Calculated properties

Crystal	Space group	Theory	Result
AgGa₂S₃Cl	#8	DFT-HSE06	theoretical smallest direct gap 2.635 eV
W-Ni-Pd-Zn compound WNi₄Pd₂Zn	#115	LAK	density of states within about 0.2 eV of the Fermi level 0.268 states/eV per atom